Computed values

The band of the In-O stretch of OH bonded to In and Zn (mixed with the Al-O stretch of O bonded to Al, Ga and In; Ga-O stretch of O bonded to Al, Ga and In; 2 modes per cell) at the reacting site after the step O-H* + O-AlMe2* → (O)2AlMe* + CH4 (earlier: AlMe3 monomer binds at O-H and loses Me as CH4) on a-InGaZnO₄ with 6.9 surface OH sites per nm² (in-plane cell area of 1.2 nm²) was studied in r2SCAN+rVV10 (remark: one small patch, and a learned potential made the glass; noisy force constants; the product may have lower forms), where its Cartesian force constant between the bond's two atoms (along the bond) equals 9.9 eV/Å² and its share of the named motion in the band equals 40 %.